DFT results

compound  case  theory  remark  result
van der Waals heterostructure of monolayer PtSe2 on polar monolayer Ga2S3 (α-In2Se3 structure)  1×1 overlayer on a 1×1 polar layer strained to match it, going from the state polarized away from PtSe2 to the state polarized toward it  rev-vdW-DF2 with spin-orbit coupling  not checked against measurements  change in the valence band offset (PtSe2's edge minus the polar layer's) -1.175 eV; change in the mean electrostatic potential at PtSe2's atoms relative to the polar layer's 1.070 V
heterostructure of monolayer MoS2 on polar monolayer CuInP2S6  2×2 overlayer on a 1×1 polar layer strained to match it, going from the state polarized away from MoS2 to the state polarized toward it  HSE06 on r2SCAN+rVV10 geometries  not checked against measurements  change in the valence band offset (MoS2's edge minus the polar layer's) -0.481 eV; change in the conduction band offset (MoS2's edge minus the polar layer's) -0.535 eV; change in the mean electrostatic potential at MoS2's atoms relative to the polar layer's 0.501 V